Computed values

Task: estimate the HSE06 result for substitutional Nb on the Ga site (NbGa) in beta-Ga$_{2}$O$_{3}$ (charge +1, spin 1/2, on the Ga site with 6 O at a mean 2.00 Å, about Cs symmetry, nucleus: Nb with 6 O at 1.97 to 2.14 Å, part of the defect and with the most spin) (remark: transition-metal guests' couplings missed their lab check; much of the isotropic part may be the PAW potential's error; the PAW potential put a test molecule's isotropic part far off; the orbital term is left out, and may be large).
Answer: smallest-magnitude principal value of the ⁹³Nb hyperfine tensor -21.0 MHz, ⁹³Nb principal hyperfine coupling constant of intermediate magnitude -70.2 MHz, principal component of A(⁹³Nb) with the largest absolute value -361 MHz and core-polarisation contribution to A$_{iso}$(⁹³Nb) -48.9 MHz